Formula; System; Functional; Distance from Zr to its nearest bonded O neighbour [Å]; Maximum Zr–O bond length [Å]; r(Zr_surf–F_ads) [Å]
clean monoclinic ZrO2(-111) slab; "surface Zr atom (bonded to 6 O, and to F of the adsorbate; 0.9 Å below the adsorbate-free surface's top heavy atom; one of 2 alike) beside intact adsorbed octafluorocyclobutane, surface coverage 0.75 nm⁻²"; r2SCAN+rVV10; 1.98; 2.29; 2.68